First-principles data

## CaPdCuZn in R3m, (11-20) surface, 4.3 Å film
HSE06 results
remark: doubtful: it includes the strain energy of another functional's geometry
surface energy: 0.95 J m-2

## tetragonal ZrMnPt2 in I4/mmm
HSE06 results
theoretical Eg: 0.00 eV

## PbTi2O5 in Pmmn
PBEsol results
theoretical Eg: 2.37 eV

## wurtzite ZnSe in P63mc, Fe substituting for Zn, 25% Fe
LDA results
net spin magnetization integrated over the cell: 3.918 Bohr magnetons
largest local spin magnetic moment μ_spin: 3.386 Bohr magnetons

## tetragonal ScPd5Te in P4/mmm, neutral C interstitial defect (C_i), 28-atom simulation cell
HSE06 results
electronic density of states near the Fermi level (within about 0.4 eV): 0.328 states/eV per atom

## (110) triclinic CsTiSeS2 surface in P-1, slab thickness = 13.7 Å
r2SCAN results
ionization energy: 4.13 eV

## (11-20) trigonal Au5CuSn6 surface in P-31m, slab thickness = 7.4 Å
optPBE-vdW results
remark: doubtful: it includes the strain energy of another functional's geometry
surface energy: 0.70 J m-2

## (10-11) rhombohedral IrRh4 surface in R-3m, slab thickness = 6.9 Å
HSE06 results
theoretical Eg: 0.00 eV

## Zr4PtAg in P4/mmm, Al substituting for Pt, 1 in 4
r2SCAN results
lattice parameter a: 3.270 angstrom
c lattice constant: 11.69 angstrom
average nearest-neighbor distance at the 8-coordinate dopant site: 2.947 angstrom
relative change in volume per atom: 0.744 %

## tetragonal ScFeCo2C in P4/mmm
PBEsol results
electronic density of states near the Fermi level (within about 0.4 eV): 0.678 states/eV per atom
spin polarisation near the Fermi level: -25.49 %
G_VRH: 121.8 GPa
E_Hill: 311.4 GPa
single-crystal elastic constant C11: 443.9 GPa
single-crystal elastic constant C12: 128.9 GPa

## MnFe2Co8Ni in Cmm2, neutral Co vacancy (next to 8 Co, 2 Fe and 2 Mn), 36-atom cell, from the pure elements
r2SCAN results
energy of formation: 1.81 eV

## Ir3Rh, slab cut parallel to the (0001) plane, approximately 11 Å thick
r2SCAN results
work function Φ: 5.55 eV

## orthorhombic La3Cu4Al2In2 in Fmm2
PET-OMat-S (machine-learned potential) results
G_VRH: 24.22 GPa
E_Hill: 64.98 GPa
ω_max(Γ) of the simulation cell: 330.5 1/cm
mixing enthalpy with respect to I-43m La3Cu4Al4 and I-43m La3Cu4In4: 3.360 meV atom⁻¹
νH: 0.342
isotropic aggregate VP: 3.925 km s⁻¹

## (110) tetragonal MgCdSSe surface in P4/mmm, slab thickness = 16.3 Å
HISS results
remark: doubtful: this k-mesh is coarse for a metal
EA: 4.41 eV

## Heusler UNi2Sn, neutral Sn vacancy (VSn), 32-atom simulation cell
LDA results
electronic density of states near the Fermi level (within about 0.4 eV): 1.786 states/eV per atom
spin polarisation near the Fermi level: 17.91 %
net spin magnetization integrated over the cell: 4.043 Bohr magnetons
largest local spin magnetic moment μ_spin: 0.950 Bohr magnetons

## (110) L-Mg2NF surface, slab thickness = 4.4 Å
HSE06 results
⟨dNN⟩: 1.985 angstrom
z_max − z_min of the slab's atomic positions: 2.864 angstrom
shortest interatomic distance: 1.931 angstrom

## rhombohedral NaAgTeI6 in R3
PET-OMat-S+D3(BJ) (machine-learned potential) results
average volume per atom: 35.8 Å³ per atom

## monoclinic BaSiSe3 in C2/m, As substitutional on Se (AsSe) (3-fold site), doped with 4.17% arsenic
r2SCAN0 results
theoretical ε(lowest unoccupied) − ε(highest occupied): 2.544 eV
net spin magnetization integrated over the cell: 1 Bohr magnetons
largest local spin magnetic moment μ_spin: 0.366 Bohr magnetons

## HfZrTa2Te8 in P-3m1
TM results
electronic density of states near the Fermi level (within about 0.4 eV): 0.475 states/eV per atom

## SrThBr6, I substitutional on Br (IBr) (next to 2 Th) in a sheet, site fraction 1/24
N12 results
remark: doubtful
ionization energy: 6.22 eV

## La3Ag5Zn6 in C2/m
r2SCAN results
electronic density of states near the Fermi level (within about 0.4 eV): 0.550 states/eV per atom

## hexagonal HfRh6Ge3P in P-6m2, Ga substitutional on Ge (GaGe), site fraction 1/9
TM results
electronic density of states near the Fermi level (within about 0.4 eV): 0.462 states/eV per atom

## (010) monoclinic Y6AsSe5 surface in C2/m, slab thickness = 12.1 Å
PBEsol results
electronic density of states near the Fermi level (within about 0.2 eV): 0.462 states/eV per atom

## Sc2Zr2Fe2Si3Ge in Cm
HSE06 results
electronic density of states near the Fermi level (within about 0.4 eV): 0.434 states/eV per atom
mixing enthalpy with respect to C2/m ScZrFeGe2 and C2/m ScZrFeSi2: 18.11 meV atom⁻¹

## (001) cubic SrAuP surface in P213, slab thickness = 9.8 Å
PBEsol+D3 results
remark: doubtful: it includes the strain energy of another functional's geometry
surface energy: 1.20 J m-2

## LiNbO3-type ZnTiO3, Ir substitutional on Zn (IrZn), site fraction 1/8
r2SCAN results
lattice parameter a: 5.081 angstrom
c lattice constant: 13.82 angstrom
average nearest-neighbor distance at the 6-coordinate dopant site: 2.066 angstrom
relative change in volume per atom: 0.444 %

## tetragonal Y2NiAl4Si2 in I4/mmm
LDA results
remark: doubtful
electronic density of states near the Fermi level (within about 0.2 eV): 0.366 states/eV per atom

## orthorhombic As2S5 in Fdd2, Se substitutional on S (SeS) (next to 2 As), site fraction 1/30
LDA results
theoretical max. energy gap near EF: 1.858 eV
theoretical ε(lowest unoccupied) − ε(highest occupied): 1.858 eV
observed: undoped As2S5 (amorphous): optical gap 2.2 eV (optical absorption edge)

## rhombohedral Ge4SSeTe2 in R3m, P substitutional on Te (PTe) (site 1 of 2), site fraction 1/8
AK13 results
theoretical max. energy gap near EF: 0.611 eV
theoretical ε(lowest unoccupied) − ε(highest occupied): 0.000 eV

## VBiO3 in Pnma
PBEsol results
average volume per atom: 11.7 Å³ per atom

## monoclinic Mg2SbAsTe4Br2 in Cm
AM05 results
remark: doubtful
average electron effective mass: 0.24 m₀

## tetragonal NbNi4P2 in P42/mnm
HSE06 results
electronic density of states near the Fermi level (within about 0.4 eV): 0.439 states/eV per atom